Computed values

Ba1 Os2 P2 (I4/mmm) by r2SCAN (remark: metallic, and in good metals electrons carry most of the heat) -> B/G ratio 2.00, longitudinal speed of sound 4.28 km/s, shear-wave speed c_s 2.34 km/s, Debye velocity 2.61 km/s, characteristic Debye temperature Θ 286 K, minimum lattice thermal conductivity κ_min 0.67 W/mK